PW91 gives a (001) film of In2Sn (about 7 Å thick ({110} on the underlying tetragonal axes), with Cd for the outermost In) a D(E) averaged from about 0.2 eV below to about 0.2 eV above EF of 0.536 states/eV per atom.